Formula; Symmetry; Method; Real relative permittivity (n² − k²) at 633 nm; Imaginary part of the relative permittivity at 633 nm
Sr3Au4Zn2Al2; P-3m1; r2SCAN; -6.6; 14
Tl2Ba2AgO6; C2/m; r2SCAN; 4.6; 0.57
Ti2Rh4Zn3; P-3m1; r2SCAN; 7.2; 24
TbCuSb2; P4/nmm; r2SCAN; 5.0; 17
Ba2Pt6SiAs; R-3m; r2SCAN; 4.2; 16
BaPdCuAl; R3m; r2SCAN; -6.3; 8.5
B2 ScPt; Pm-3m; r2SCAN; -7.3; 7.5
Ba2Pt4AuSn3; P-4m2; r2SCAN; -4.8; 15
SmZn3; Pnma; r2SCAN; -0.07; 22
Zr2AlN; R-3m; r2SCAN; 3.8; 23
CaMgPd4Sn2; R-3m; r2SCAN; -5.9; 9.1
ScRu2Al2; P4/mbm; r2SCAN; 0.19; 17
NpAs2; P4/nmm; r2SCAN; 2.6; 17
Rb2RhCl6; Fm-3m; r2SCAN+rVV10; 3.7; 0.08
Fe2AlGe; P4/mmm; r2SCAN; -0.29; 17
Rh2MnSi; P4/mmm; r2SCAN; 3.7; 30
MnFe2Ru; I4/mmm; r2SCAN; 12; 35
BaMg6Ge2; P4/mmm; r2SCAN; -10; 29
ThCoGe; Cmcm; r2SCAN; 1.9; 13
RhAuGe2; R-3m; r2SCAN; 9.2; 19
La6GaSn; P4/mmm; r2SCAN; -8.9; 23
Ca2Zn4Al3; Cmce; r2SCAN; -15; 21
CaLaMg; I4mm; r2SCAN; -11; 13
ZnAlSn2As4; I-42m; r2SCAN+rVV10; 9.8; 1.8